- Hf3Si3N8 (space group C2): DFT-r2SCAN electron effective mass m* 0.69 m_e
- NbF₅ (space group No. 85): optB88-vdW electron effective mass m* 2.98 m_e
- BiHgSrNa (space group No. 216): GLLB-SC electron effective mass m* 0.19 m_e
- Al₇Sb₅As₂ (space group No. 160), -2% biaxial strain in the (0001) plane: TASK electron effective mass m* 0.34 m_e
- C₆H₂Cl₂O₄ (space group No. 14), at 6 GPa: r²SCAN+D3(BJ) electron effective mass m* 2.41 m_e
- CdAgRbS₂ (space group No. 13): DFT (LDA) electron effective mass m* 0.31 m_e
- ZnHgCd₂Te₄ (space group No. 8), +3% shear strain between [001] and [010]: DFT-PBEsol (remark: doubtful: the gap is so narrow that the bands may be inverted) electron effective mass m* 0.03 m_e
- HgMg₅S₄Se₂ (space group No. 156), -4.5% biaxial strain in the (11-20) plane, other dimensions held: DFT (LDA) electron effective mass m* 0.21 m_e